Calculated properties

With RPBE//r2SCAN+rVV10, we obtain for the reaction O-H* + WF6 → O-WF5* + HF (first ligand exchange) on α-quartz SiO2(10-10) with 7.6 vicinal silanol groups per nm² (1.31 nm² simulation cell) (remark: r2SCAN+rVV10 missed its lab check on barriers) an activation energy from the adsorbed state of 1.28 eV, an ETS − E(separated reactants) of 1.53 eV, an Ea,rev (from adsorbed products) of 0.19 eV and a ΔE‡_overall, largest rise from any state to a subsequent one, desorption step included of 1.53 eV.
Calculations on the etch step (*Si)2(*SiF)GeF + F(g) → (*Si)(*SiF)GeF2 + *Si• (F• breaking the Ge-Si back bond, from the Ge side; Ge in place of the reacting Si atom) on Si(100)-(2×1) surface with every surface dimer terminated by one F per atom (in-plane supercell area: 1.18 nm2) with r2SCAN+rVV10 (remark: this method missed its lab check on barriers; no saddle was found; semilocal DFT tends to lower or remove radicals' barriers) yield an activation barrier from the start of the path of 0.00 eV.
Calculations on the reaction SnH2* → Sn* + H2(g) (elimination from an adsorbed fragment; the group's H leaves with one of its own H atoms) bridging neighbouring atoms of two dimers in one row (Ge and Ge) on otherwise H-saturated Ge(001)(2×1) (2.56 nm² simulation cell) with rev-vdW-DF2//r2SCAN+rVV10 (remark: not checked against measurements) yield an activation energy of 1.39 eV and an Ea,rev (from adsorbed products) of 1.22 eV.